{"compound": "Ar2AgVF6", "space_group": "Fm-3m", "method": "HSE06", "calculated smallest valence-to-conduction band separation at the same k-point [eV]": 2.99}
{"compound": "LiGaSi2O6", "space_group": "No. 41", "method": "HSE06", "calculated smallest valence-to-conduction band separation at the same k-point [eV]": 6.33}
{"compound": "CdAu2HfO4", "space_group": "No. 10", "method": "HSE06+D3", "calculated smallest valence-to-conduction band separation at the same k-point [eV]": 2.79, "mass per unit volume [g/cm³]": 10.55, "energy above the convex hull of competing phases [meV atom⁻¹]": 149}
{"compound": "Rb2USe4", "space_group": "No. 139", "method": "HSE06", "calculated smallest valence-to-conduction band separation at the same k-point [eV]": 0.91}